Simulation summary

Within GGA-PBEsol, the (010) surface plane of orthorhombic Sn2Au2Sb (Cmc2_1) (18.8 Å film) is found to have an E_surf of 0.56 J m⁻².
The (100) surface plane of tetragonal Sn2IrRhBa (P4/nmm) (6.9 Å film) was studied in SevenNet-0 (machine-learned potential), where its E_surf equals 0.72 J m⁻².
The (11-20) surface plane of trigonal Al3Cu2 (P-3m1) (4.1 Å film) was studied in EAM (force field), where its E_surf equals 1.09 J m⁻².
Within HSE, the (100) surface plane of orthorhombic chromium monoboride (4.3 Å film) (remark: doubtful: it includes the strain energy of another functional's geometry) is found to have an E_surf of 4.67 J m⁻².
The (110) surface plane of tetragonal AlRh8 (I4/mmm) (17.0 Å film) was studied in r2SCAN+D3(BJ) (remark: doubtful: it includes the strain energy of another functional's geometry), where its E_surf equals 2.87 J m⁻².
The (11-20) surface plane of trigonal CdTlAsBr6 (P312) (3.5 Å film) was studied in HISS+SOC (remark: doubtful: it includes the strain energy of another functional's geometry), where its E_surf equals 0.10 J m⁻².
Within PET-MAD-S 1.6 (machine-learned potential), the (001) surface of Ra2PdO3 (Immm) (6.7 Å film) is found to have an E_surf of 0.39 J m⁻².
The (110) surface plane of tetragonal BiNiO4 (I4_1md) (9.5 Å film) was studied in HSE (remark: doubtful: it includes the strain energy of another functional's geometry), where its E_surf equals 0.76 J m⁻².
The (10-10) surface plane of trigonal GaIr3Sc2 (P-3m1) (11.5 Å film) was studied in PET-MAD-S 1.6 (machine-learned potential), where its E_surf equals 2.33 J m⁻².
The (100) surface plane of tetragonal Pt2FeTi (I4/mmm) (5.8 Å film) was studied in r²SCAN (remark: doubtful), where its E_surf equals 2.46 J m⁻².
Within r2SCAN+rVV10, the (10-10) surface of Ca3RhGa3Ge2 (P-62m) (17.8 Å film) is found to have an E_surf of 1.14 J m⁻².
Within GGA-PBEsol, the (100) surface plane of tetragonal RuPdSrGe2 (I-4m2) (6.3 Å film) is found to have an E_surf of 1.42 J m⁻².
Within LDA, the (100) surface of NpCu2Ge2 (I4/mmm) (4.0 Å film) (remark: doubtful: it includes the strain energy of another functional's geometry) is found to have an E_surf of 1.71 J m⁻².
Within PET-OMAD-S (machine-learned potential), the (11-20) surface plane of trigonal Y3Sb2Se (P-3m1) (8.5 Å film) is found to have an E_surf of 1.03 J m⁻².
Within r2SCAN+D4, the (100) surface plane of tetragonal MgBaO2 (P4/nmm) (11.8 Å film) is found to have an E_surf of 1.07 J m⁻².
Within r2SCAN+rVV10, the (10-10) surface of Al3As2Sb (P63mc) (10.7 Å film) (remark: doubtful: it includes the strain energy of another functional's geometry) is found to have an E_surf of 0.73 J m⁻².
The (010) surface plane of monoclinic ZnCaAs (C2/m) (10.5 Å film) was studied in TM (remark: doubtful: it includes the strain energy of another functional's geometry), where its E_surf equals 0.81 J m⁻².
Within GGA-PBEsol, the (100) surface plane of orthorhombic KRbS (Pnma) (12.2 Å film) is found to have an E_surf of 0.25 J m⁻².
The (100) surface plane of tetragonal Ni2CoMo (I4/mmm) (3.5 Å film) was studied in HSE (remark: doubtful: it includes the strain energy of another functional's geometry), where its E_surf equals 2.74 J m⁻².
Within GGA-PBEsol, the (11-20) surface plane of trigonal CoPtGe (P3m1) (6.1 Å film) is found to have an E_surf of 1.60 J m⁻².
Within r2SCAN+SOC, the (110) surface plane of monoclinic Zn4Ba3Ge2 (C2/m) (16.5 Å film) (remark: doubtful: it includes the strain energy of another functional's geometry) is found to have an E_surf of 0.79 J m⁻².
Within r²SCAN, the (010) surface plane of orthorhombic Ga5NiSc6 (Cmmm) (13.9 Å film) is found to have an E_surf of 1.20 J m⁻².
The (001) surface plane of orthorhombic Ti6CO2 (Pnnm) (4.4 Å film) was studied in r2SCAN+D3(BJ)-ATM (remark: doubtful: it includes the strain energy of another functional's geometry), where its E_surf equals 2.30 J m⁻².
Within GGA-PBEsol, the (100) surface plane of tetragonal Mn2ZrB2 (I4/mmm) (6.7 Å film) is found to have an E_surf of 3.22 J m⁻².
The (100) surface plane of orthorhombic Al5P2AsSb2 (Imm2) (4.1 Å film) was studied in PBEsol+D3 (remark: doubtful: it includes the strain energy of another functional's geometry), where its E_surf equals 0.79 J m⁻².
The (11-20) surface plane of hexagonal IrRu (P-6m2) (5.4 Å film) was studied in SevenNet-0 (machine-learned potential), where its E_surf equals 2.53 J m⁻².
The (11-20) surface plane of trigonal WMnBaO6 (P312) (5.1 Å film) was studied in GGA-PBEsol, where its E_surf equals 0.65 J m⁻².
Within vdW-DF3-opt1, the (110) surface plane of monoclinic Au3Pd2Ca2 (C2/m) (12.0 Å film) (remark: doubtful: it includes the strain energy of another functional's geometry) is found to have an E_surf of 1.22 J m⁻².
Within HSE, the (100) surface of FrTl2Cl3 (I4/mmm) (7.0 Å film) is found to have an E_surf of 0.17 J m⁻².
The (001) surface plane of monoclinic Zn5Cu4Ba2 (C2/m) (12.4 Å film) was studied in r²SCAN, where its E_surf equals 0.76 J m⁻².
Within SOGGA, the (100) surface plane of tetragonal Bi4Mg2SrBa (I4mm) (6.9 Å film) (remark: doubtful: it includes the strain energy of another functional's geometry) is found to have an E_surf of 0.74 J m⁻².
Within GGA-PBEsol, the (001) surface of Ir2Ni (I4/mmm) (16.2 Å film) is found to have an E_surf of 3.41 J m⁻².